DFT results

formula; symmetry; system; measured; theory; remark; result
Hf₂TaC₃; P3̄m1, #164; (101̄0) facet, slab thickness = 11.1 Å; -; SevenNet-l3i5 (machine-learned potential); -; surface formation energy 3.40 J/m2
HfTa₄C₅ (tetratantalum hafnium pentacarbide); C2/m, #12; (100) facet, slab thickness = 13.7 Å; -; GGA-PBEsol; -; work function φ 4.46 eV
Ba₂HfZrO₆; P4/mmm, #123; -; -; GGA-PBEsol; -; elastic constant C44 91.88 GPa
Ga₂PSb; P3m1, #156; (112̄0) facet, slab thickness = 8.1 Å; -; r²SCAN; -; "average nearest-neighbour interatomic distance 2.405 angstrom; separation of the film's two opposite outermost atomic planes 7.154 angstrom; closest atom–atom distance 2.302 angstrom"
rhombohedral antimony triiodide; -; Pb_Sb center, -0.5% biaxial strain in the (0001) plane, 1/8 doping; -; PBE+D3(BJ); -; substitution energy E_sub 0.01 eV
SnSi₂C₃; P3m1, #156; Ga_Sn center, 1 of 4 replaced; -; mBJ; -; "computed maximum gap around the Fermi energy 1.284 eV; computed gap between the highest occupied and lowest unoccupied levels 0.000 eV"
Zr₂Sn₂S₇Se; P3m1, #156; -; -; LDA; -; "computed maximum gap around the Fermi energy 0.356 eV; computed gap between the highest occupied and lowest unoccupied levels 0.356 eV"
In2CO; R3m; -; -; GGA-PBE; -; cell volume per atom 17.1 A^3/atom
Bi₂O₂Se (bismuth oxyselenide); I4/mmm, #139; (101) facet, slab thickness = 11.1 Å; -; PET-MAD-S 1.6+D3(BJ) (machine-learned potential); -; surface formation energy 0.69 J/m2
TiVC₂; R3̄m, #166; -; -; r²SCAN; -; "a 2.992 angstrom; unit-cell edge length c 14.70 angstrom"
cuprite cuprous oxide; -; -; band gap = 2.1 eV (cuprite); HSE; -; computed band gap E_g 1.93 eV
CoNiSi₂; Pmn2₁, #31; -; -; GGA-PBEsol; -; "a 3.124 angstrom; b 5.179 angstrom; unit-cell edge length c 5.729 angstrom; calculated density 6.226 g/cm³; average nearest-neighbour interatomic distance 2.256 angstrom; closest atom–atom distance 2.243 angstrom"
GeSiO4; I41md; (110) surface, 6.5 Å film; -; RPBE; -; E_vac − E_CBM 5.76 eV
HfTiO₄ (hafnium titanate); I4₁md, #109; -; HfTiO4 (orthorhombic, Pbcn): optical gap = 3.42 eV (film, as deposited, indirect allowed transition, XPS Hf:Ti 0.48:0.52, optical absorption); PBE0; -; computed band gap E_g 4.63 eV
Ti₂CN; R3̄m, #166; neutral V_N center, 28 atoms/cell; -; GGA-PBE; -; near-Fermi-level density of states (DOS, window half-width ≈ 0.4 eV) 0.305 states/eV per atom
SnGeO4; P21/c; (010) surface, 9.9 Å film; -; GGA-PBEsol; -; E_vac − E_CBM 6.65 eV
SnSi₂S₃O₃; P1, #1; -; -; GGA-PBE; doubtful: it includes the strain energy of another functional's geometry; formation energy from the elements -1.30 eV/atom
Zr₂RuC; P6₃/mmc, #194; neutral V_C center, 32 atoms/cell; -; r²SCAN; -; near-Fermi-level density of states (DOS, window half-width ≈ 0.4 eV) 0.647 states/eV per atom
VCoNiSi₃; R3m, #160; -; -; MACE-MPA-0 (machine-learned potential); -; cell volume per atom 13.5 A^3/atom
ZrTe2; P-3m1; sheet, 2 layers; -; WC; -; near-Fermi-level density of states (DOS, window half-width ≈ 0.2 eV) 0.323 states/eV per atom
Ge₂Si₅; Imma, #74; C_Ge center, doped with 25% carbon; -; GGA-PBE; -; "a 3.812 angstrom; b 26.66 angstrom; unit-cell edge length c 5.378 angstrom; mean dopant-site bond length (CN = 4) 2.094 angstrom; volumetric strain based on volume per atom -8.315 %"
wurtzite gallium antimonide; -; (101̄0) facet, slab thickness = 3.7 Å; GaSb (zinc blende, F-43m): electron affinity = 4.06 eV; GGA-PBEsol; -; E_vac − E_CBM 3.78 eV
PtPdGeSi; Pmn21; -; -; GGA-PBEsol; -; formation energy from the elements -0.60 eV/atom
PdNiSi₂; Pmc2₁, #26; -; -; GGA-PBE; -; near-Fermi-level density of states (DOS, window half-width ≈ 0.2 eV) 0.247 states/eV per atom
Mn₃Ir; P6₃/mmc, #194; (101̄0) facet, slab thickness = 4.5 Å; -; GGA-PBEsol; doubtful: it includes the strain energy of another functional's geometry; surface formation energy 3.19 J/m2
PdAuSn₈; C2, #5; Sb_Sn center (site 2 of 2), 1 of 24 replaced; -; GGA-PBE; -; near-Fermi-level density of states (DOS, window half-width ≈ 0.4 eV) 0.401 states/eV per atom
Ti₂SiGe; C2/m, #12; (010) facet, slab thickness = 7.3 Å; -; PET-MAD-S 1.6 (machine-learned potential); -; surface formation energy 1.58 J/m2
HfSn₃O₈; Cmmm, #65; Sb_Sn center (site 1 of 2), 1 of 6 replaced; -; GGA-PBE; -; "computed maximum gap around the Fermi energy 1.058 eV; computed gap between the highest occupied and lowest unoccupied levels 0.000 eV"
Au; Fm-3m; (111) surface, 11.8 Å film; -; PBE+SOC; -; near-Fermi-level density of states (DOS, window half-width ≈ 0.2 eV) 0.319 states/eV per atom
AuCuSn2; P-3m1; -; -; GGA-PBEsol; -; cell volume per atom 20.3 A^3/atom
CaCN2; R-3m; (11-20) surface, 7.4 Å film; -; GGA-PBEsol; doubtful: it includes the strain energy of another functional's geometry; surface formation energy 0.66 J/m2
AlB2-type hafnium diboride; -; neutral V_B center, supercell of 24 atoms, under boron-rich conditions; -; SCAN; doubtful: it includes the strain energy of another functional's geometry; defect formation energy 3.83 eV